According to r2SCAN+rVV10, Ba2ZnGe2OS6 (space group No. 113) has a magnetization M of 0.00 μB per atom.
At the DFT (r2SCAN) level, Na3SiTe3 (space group No. 14) shows a bulk modulus B of 19 GPa.
According to r2SCAN+U, with HSE06's ε∞, Zn2Fe3CrO8 (space group No. 166) has an ω_max(Γ) with LO–TO splitting of 670 cm-1.
At the r2SCAN+rVV10 level, wurtzite cadmium telluride shows a ΔE_f of -0.52 eV atom⁻¹. When CdTe (F-43m) is measured, the formation enthalpy is -92.5 kJ/mol (single crystal, 298 K).